{"compound": "Cd2HgBeS4", "space_group": "Pmm2", "method": "r²SCAN0+SOC", "calculated band gap [eV]": 2.9}
{"compound": "Bi1 In1 S3", "space_group": "No. 11", "system": "-1.6% (010) biaxial strain", "method": "PET-OMat-S (machine-learned potential)", "volume [Å³/atom]": 26}
{"compound": "Co1 Mn2 Sn1", "space_group": "No. 216", "system": "+2% biaxial strain parallel to (111), zero out-of-plane strain", "method": "MS-PBEl", "remark": "doubtful: the run may have ended in a false, metastable or unconverged electronic or spin state", "spin polarisation near the Fermi level [%]": -14.60, "largest spin moment on one atom [μB]": 3.768}
{"compound": "ordered Ge0.125Si0.875", "space_group": "No. 25", "method": "evGW0@r²SCAN", "calculated band gap [eV]": 1.1}
{"compound": "NiNbVO6", "space_group": "P1", "method": "GGA-PBEsol", "largest spin moment on one atom [μB]": 1.506}
{"compound": "Au2 In1", "space_group": "No. 139", "method": "mBEEF", "volume [Å³/atom]": 19}
{"compound": "V5 W2 Zr1", "space_group": "No. 139", "method": "HSE06", "volume [Å³/atom]": 15}
{"compound": "Hg1 Na1 Sb1", "space_group": "No. 129", "method": "PET-OMat-S (machine-learned potential)", "lowest optical phonon at the zone centre (negative if imaginary) [cm⁻¹]": 37.84}
{"compound": "Au2AlBSe4", "space_group": "I-4", "method": "PET-MAD-S 1.6 (machine-learned potential)", "energy of formation [eV/atom]": -0.3}
{"compound": "ZrPb", "space_group": "Cmcm", "method": "r²SCAN+SOC", "remark": "doubtful", "mean Fermi velocity [10⁵ m/s]": 2.936}
{"compound": "Re1 S3 Se1 Ti1", "space_group": "No. 156", "method": "rVV10", "net moment [μB/atom]": 0.1}
{"compound": "K1 Na2 O4 V1", "space_group": "No. 121", "method": "GGA-PBEsol", "elastic constant C33 [GPa]": 41.20, "elastic constant C44 [GPa]": 21.99, "Poisson's ratio (Hill average)": 0.312, "longitudinal speed of sound in a polycrystal [km/s]": 4.984, "transverse speed of sound in a polycrystal [km/s]": 2.603, "elastic Debye temperature [K]": 351.5}
{"compound": "strontium orthosilicate", "space_group": "No. 11", "method": "rigid-ion Morse (force field)", "shear modulus (Hill average) [GPa]": 17.35, "Young's modulus (Hill average) [GPa]": 46.52, "Poisson's ratio (Hill average)": 0.340, "longitudinal speed of sound in a polycrystal [km/s]": 4.213, "transverse speed of sound in a polycrystal [km/s]": 2.072, "elastic Debye temperature [K]": 276.7}
{"compound": "Ti2GaC", "space_group": "R-3m", "method": "GGA-PBEsol", "lowest optical phonon at the zone centre (negative if imaginary) [cm⁻¹]": 132.1, "resistivity from phonons at 300 K (in the basal plane) [μΩ cm]": 11.45, "resistivity from phonons at 300 K (along c) [μΩ cm]": 38.78, "electron-phonon coupling constant λ": 0.217, "electrons' mean free path at 300 K [nm]": 10.99}
{"compound": "Cd3Zn4Se7", "space_group": "R3m", "system": "+2% biaxial strain in the (0001) plane", "method": "Stillinger-Weber (force field)", "volume [Å³/atom]": 25}
{"compound": "ordered LiGaS1.5Se0.5", "space_group": "No. 5", "system": "[001], [010] shear strain component = +2.25%", "method": "HSE06", "calculated band gap [eV]": 3.9}
{"compound": "C1 Si7", "space_group": "No. 38", "system": "-3% biaxial strain parallel to (010), zero out-of-plane strain", "method": "r²SCAN", "density of states within about 0.2 eV of the Fermi level [states/eV per atom]": 0.090, "energy relative to the unstrained cell [meV/atom]": 25.55, "mean in-plane stress, positive in tension [GPa]": -8.097}
{"compound": "argutite (germanium dioxide)", "system": "[001], [110] shear strain component = +3%", "method": "SOGGA11", "energy relative to the unstrained cell [meV/atom]": 3.837, "shear stress [GPa]": 4.285}
{"compound": "Pt2 Zr1", "space_group": "No. 139", "method": "PET-OMat-S (machine-learned potential)", "volume [Å³/atom]": 18}
{"compound": "Pb2OFBr", "space_group": "Cmme", "method": "HSE06", "energy of formation [eV/atom]": -1.5}
{"compound": "rock-salt titanium carbide", "system": "+1.5% [110] uniaxial strain, lateral dimensions fixed", "method": "HSE06", "lowest optical phonon at the zone centre (negative if imaginary) [cm⁻¹]": 500.2}
{"compound": "F1 H3 K2 Mg1", "space_group": "No. 71", "system": "-1% (001) biaxial strain", "method": "r²SCAN", "static permittivity": 7}
{"compound": "Cl1 Sb1 Sr4 Te2", "space_group": "No. 139", "system": "+2.4% biaxial strain parallel to (100), zero out-of-plane strain", "method": "HSE06", "calculated smallest direct gap [eV]": 1.924}
{"compound": "potassium chromite", "space_group": "No. 63", "method": "DD-r²SCANH", "calculated band gap [eV]": 5.5}